Te-doped tetragonal HfO2 (P42/nmc) with 12.5% of the cation sites substituted, stress-free, one quasi-random Hf28Te4O64 cell by DFT-LDA (remark: the same calculation in r2SCAN+rVV10 missed its lab check; the tetragonal cell is distorted, and is tetragonal only on average) -> ΔE relative to the polar Pca2_1 phase 75.2 meV per formula unit
a free-standing (011) film of 7 cation layers cut from polar orthorhombic (Pca21) Hf0.5Zr0.5O2, polar axis c, Hf and Zr in alternate planes, bare by r²SCAN+rVV10 (remark: not checked against measurements; it may have no barrier to the lower form; only metastable) -> average M–O_2c bond length on the positive polar face 2.01 angstrom, average Bader charge of O_2c on the P+ surface -1.28 e, average M–O_3c bond length on the positive polar face 2.14 angstrom, average Bader charge of O_3c on the P+ surface -1.32 e
Si0.5Ge0.5(100)-(2×1), with one Cl on each dimer atom by HSE06 ΔSCF on r²SCAN+rVV10 geometries (remark: one random arrangement of the alloy) -> Si 2p3/2 core ionization energy at an interior site around 6 Å deep (from the vacuum level, calibrated to one experimental peak) 105.43 eV
gas-phase dissociative ionization e⁻ + SiCl3(OPh) → SiCl2(OPh)⁺ + Cl + 2 e⁻ by PBE0-D3(BJ)//ωB97X-D3(BJ) (remark: not checked against measurements) -> thermodynamic energy threshold E_thr at 0 K 12.02 eV
reaction HF + SiF(OH)3 → H2O + SiF2(OH)2 in aqueous solution, undissociated molecules at 1 mol/L in pure water, no explicit solvent by ωB97M-V/C-PCM//B3LYP-D4 (remark: checked against only a few measurements) -> ΔG_rxn at 25 °C -26.2 kJ/mol
Al_Mo defect 1.1 Å beneath the Si-terminated surface of tetragonal MoSi2(112) by rev-vdW-DF2 -> Al z-coordinate relative to the top atoms of the clean slab (positive towards vacuum) -1.09 angstrom, Al displacement from the ideal lattice site 0.06 angstrom, Al–Si nearest-neighbour distance 2.63 angstrom, Al–Mo nearest-neighbour distance 3.20 angstrom, AIM atomic charge q_Al 1.69 e, maximum host-atom displacement 0.34 angstrom
tetragonal (P42/nmc) HfO2 with Si on 6.25% of the cation sites, with the dopants filling adjacent cation planes in turn, normal to the polar phase's c axis, stress-free, Hf30Si2O64 cell by r²SCAN+rVV10 (remark: this method missed its lab check; the tetragonal cell is distorted, and is tetragonal only on average; the cell is held, and may deform if free; linear only in small fields) -> direction-averaged clamped-strain static permittivity 39.2, smallest principal static relative permittivity, strain-clamped 19.2, median principal value of the static relative permittivity tensor, constant strain 40.7, largest principal low-frequency dielectric constant, clamped (fixed strain) 57.6
ζ-Nb2O5, interstitial copper by HSE06 hybrid DFT (remark: a lower state may be missing; a less sure level; less sure for a partly filled d or f shell; the host's gap is unsure; this method missed its lab check) -> trap level Et − Ev (3+/2+) 1.00 eV, trap depth Ec − Et (3+/2+) 3.17 eV, trap level Et − Ev (2+/1+) 2.59 eV, trap depth Ec − Et (2+/1+) 1.58 eV
gas-phase dissociative ionization e⁻ + Si(vinyl)4 → Si(vinyl)3⁺ + C2H3 + 2 e⁻ by r²SCAN-D4//ωB97X-D3(BJ) (remark: not checked against measurements) -> thermodynamic energy threshold E_thr at 0 K 9.85 eV
OH-terminated amorphous Ta2O5 (4.7 OH nm⁻²), reaction O-H* + Ru(tmm)(CO)3 → O-Ru(CO)3(tmm·H)* (Ru(tmm)(CO)3 = tricarbonyl(trimethylenemethane)ruthenium) at a full inhibitor layer of (dimethylamino)trimethylsilane (bound by SiMe3(NMe2) + H* → SiC3H9* + C2H7N; 3.9 per nm²), less one molecule per cell,, 1.27 nm² cell by r²SCAN+rVV10 (remark: not checked against measurements; one patch of a glass that a learned potential made; the slab has a lower form) -> apparent activation energy relative to the separated reactants 1.36 eV, barrier height measured from the adsorbed state 1.85 eV, ETS(inhibited) − ETS(uninhibited), each at its best site 1.11 eV, reaction energy from the separated reactants to the adsorbed products 0.47 eV
gas-phase dissociation AlH2(nPr) → AlH2 + nPr by CCSD(T)//ωB97X-D3(BJ) (remark: not checked against measurements) -> energy required to break the bond at T = 0 K 3.29 eV
clean (10-10)-oriented β-Si3N4 surface, etch step HF(g) → F (on 1 Si) + H (on 1 N), with the surface's N-Si parted (HF splitting its H-F bond, starting over Si and N), 1.32 nm² cell by r²SCAN+rVV10 -> fluorine–hydrogen separation in the transition state for the bond that breaks 1.03 angstrom, transition-state imaginary frequency ν‡ (lower limit) 491 cm-1
the transition state of the gas-phase ligand exchange MoF6 + AlH(CH3)2 → MoHF5 + Al(CH3)2F, singlet path, step 2 of 2 by ωB97X-D3(BJ) -> scissile Mo–F bond distance 2.25 angstrom, Mo-F Mayer bond order (bond broken by the reaction) 0.32, scissile Al–H bond distance 2.16 angstrom, Al-H Mayer bond order (bond broken by the reaction) 0.08, r(Mo–H) for the bond made in the reaction 1.68 angstrom, Mayer bond order for the molybdenum–hydrogen bond established in the course of the reaction 0.84
NbSi2 [P6222], free-standing 0.84 nm diameter [2-1-10] nanowire, 18 atoms per repeat, as Nb6Si12, 300 K, current along the wire by r2SCAN meta-GGA (remark: not checked against measurements; partly reconstructed from the ideal cut) -> G_ball (ΔEF = -0.2 eV) 3.39 G₀, G_ball (ΔEF = -0.1 eV) 4.62 G₀, G_ball (ΔEF = +0.1 eV) 2.19 G₀, G_ball (ΔEF = +0.2 eV) 2.95 G₀
clean (100)-oriented TiN surface, MoO2Br2 adsorbed on a full inhibitor layer of bis(dimethylamino)dimethylsilane (bound by SiMe2(NMe2)2 → SiC4H12N* + C2H6N*; 1.1 per nm²), 1.78 nm² cell, gas at 10 Pa by transition-state theory on r²SCAN+rVV10 (remark: not checked against measurements; with estimated vibrations) -> log10 θeq of the intact molecule at 400 °C, neglecting reactions 0.0
γ-Nb4N3 [I4/mmm, #139], r2SCAN structure by HSE06 hybrid DFT -> ⟨vF⟩ 7.70 ×10⁵ m/s